Calculations on Ca5O6Zn [P-6m2] with GLLB-SC yield a computed band gap of 4.65 eV.
With GGA-PBEsol, we obtain for GaS6Ti2Tl [Pmm2] (under biaxial strain of -1.6% in the (001) plane) (remark: doubtful) a b lattice parameter of 9.266 Å, a length of lattice vector c of 5.386 Å, a ρ_calc of 3.974 g cm⁻³, a ⟨d_NN⟩ of 2.319 Å, a shortest Ti–neighbor distance in the first coordination shell of 2.119 Å and a longest Ti bond length in the first coordination shell of 2.571 Å.
Calculations on PbCd5Se6 [P3m1] (-1.2% biaxial strain in the (0001) plane) with revPBE yield a computed band gap of 0.96 eV.
Calculations on AlAuSSe [Cc] with GGA-PBEsol yield a heat of formation of -0.57 eV atom⁻¹.